First-principles data

[r2SCAN meta-GGA] MoON (P-6m2): bulk modulus = 253 GPa
[r2SCAN meta-GGA] Mo3Tc2Si3 (P63/mcm): bulk modulus = 262 GPa
[r2SCAN meta-GGA] Rb2Sn2O3 (I213): bulk modulus = 25 GPa
[r2SCAN meta-GGA] ZnNi(BO3)2 (R-3): bulk modulus = 180 GPa